Computed values

Crystal	System	Functional	Remark	Si 2p3/2 binding energy (referenced to the vacuum level of the adsorbate-free surface, calibrated to one measured line) [eV]	Si 2p3/2 chemical shift referenced to the substrate's own Si 2p3/2 line [eV]
Si(100)-(2×1) with the dangling bond of every dimer atom saturated by one F	surface Si atom (bonded to F and 2 Si, and to C of the adsorbate; 1.4 Å below the adsorbate-free surface's top heavy atom; one of 2 alike) beside reacted CO (inserted into a surface Si-Si bond), adsorbed at a surface density of 0.85 × 10¹⁴ per cm²	PBEsol ΔSCF on r2SCAN+rVV10 geometries	other products may be lower	106.66	1.03